First-principles data

- Ti$_{2}$IrO$_{6}$ (P2$_{1}$/c, No. 14): r2SCAN+U ρ$_{calc}$ 6.79 g/cm³, E$_{hull}$ (compound itself excluded from the hull) 42 meV per atom, density of states at the Fermi level 0.12 per eV per atom
- LaYIrO$_{5}$ (C2/m, No. 12): DFT (r2SCAN) ρ$_{calc}$ 7.13 g/cm³, E$_{hull}$ (compound itself excluded from the hull) 101 meV per atom, atomization energy per atom 6.32 eV atom⁻¹
- W$_{5}$N$_{6}$ (P6$_{3}$22, No. 182): DFT (r2SCAN) ρ$_{calc}$ 14.42 g/cm³, atomization energy per atom 6.76 eV atom⁻¹, density of states at the Fermi level 0.041 per eV per atom
- monoclinic CuPd₁₂Li₃B₂ (Cm, no. 8): DFT (r2SCAN) ρ$_{calc}$ 9.13 g/cm³, atomization energy per atom 4.22 eV atom⁻¹, density of states at the Fermi level 0.436 per eV per atom
- Sc$_{12}$Co$_{7}$B$_{16}$ (P6/mmm, No. 191): DFT (r2SCAN) ρ$_{calc}$ 4.60 g/cm³, E$_{hull}$ (compound itself excluded from the hull) 78 meV per atom, atomization energy per atom 5.79 eV atom⁻¹, density of states at the Fermi level 0.36 per eV per atom
- Cu3SiTe (R-3m): r2SCAN+rVV10 ρ$_{calc}$ 7.00 g/cm³, E$_{hull}$ (compound itself excluded from the hull) 142 meV per atom, atomization energy per atom 3.90 eV atom⁻¹, density of states at the Fermi level 0.28 per eV per atom
- ZrSi2S6 (P-3m1): r2SCAN+rVV10 ρ$_{calc}$ 3.00 g/cm³, E$_{hull}$ (compound itself excluded from the hull) 157 meV per atom, atomization energy per atom 4.73 eV atom⁻¹
- InRhTiO$_{5}$ (Cc, No. 9): DFT (r2SCAN) ρ$_{calc}$ 6.59 g/cm³, E$_{hull}$ (compound itself excluded from the hull) 68 meV per atom, atomization energy per atom 5.38 eV atom⁻¹
- LiScSn (F$\bar{4}$3m, No. 216): DFT (r2SCAN) ρ$_{calc}$ 4.52 g/cm³, E$_{hull}$ (compound itself excluded from the hull) 236 meV per atom, atomization energy per atom 3.36 eV atom⁻¹, density of states at the Fermi level 0.15 per eV per atom
- AgHf$_{2}$BO$_{6}$ (P$\bar{1}$, No. 2): DFT (r2SCAN) ρ$_{calc}$ 7.53 g/cm³, E$_{hull}$ (compound itself excluded from the hull) 74 meV per atom, atomization energy per atom 6.76 eV atom⁻¹
- Mg$_{2}$WFe (P4/nmm, No. 129): DFT (r2SCAN) ρ$_{calc}$ 6.57 g/cm³, E$_{hull}$ (compound itself excluded from the hull) 48 meV per atom, atomization energy per atom 3.97 eV atom⁻¹, density of states at the Fermi level 0.51 per eV per atom
- Ru$_{3}$Ge (Pnma, No. 62): DFT (r2SCAN) ρ$_{calc}$ 11.29 g/cm³, E$_{hull}$ (compound itself excluded from the hull) 226 meV per atom, atomization energy per atom 5.60 eV atom⁻¹, density of states at the Fermi level 0.96 per eV per atom
- Sr$_{5}$Sn$_{2}$Ge (P4/mbm, No. 127): DFT (r2SCAN) ρ$_{calc}$ 4.28 g/cm³, E$_{hull}$ (compound itself excluded from the hull) 7 meV per atom, atomization energy per atom 3.16 eV atom⁻¹, density of states at the Fermi level 0.16 per eV per atom
- NiGe$_{4}$ (Pmm2, No. 25): DFT (r2SCAN) ρ$_{calc}$ 6.03 g/cm³, E$_{hull}$ (compound itself excluded from the hull) 55 meV per atom, atomization energy per atom 4.08 eV atom⁻¹, density of states at the Fermi level 0.19 per eV per atom
- MnFeAl3Si (P42/mnm): DFT (r2SCAN) ρ$_{calc}$ 4.93 g/cm³, E$_{hull}$ (compound itself excluded from the hull) 63 meV per atom, atomization energy per atom 4.11 eV atom⁻¹, density of states at the Fermi level 0.14 per eV per atom
- NaSr$_{8}$Ta$_{3}$O$_{15}$ (P6$_{3}$/m, No. 176): DFT (r2SCAN) ρ$_{calc}$ 5.66 g/cm³, atomization energy per atom 6.04 eV atom⁻¹